At the RPBE at r2SCAN's lattice level, a pair made of nitrogen on the oxygen site and titanium on the gallium site in β-Ga$_{2}$O$_{3}$ (defect charge 0, pair on 3-fold O and 6-fold Ga sites, point group Cs) shows a length of the defect's N-Ti bond of 1.796 Å.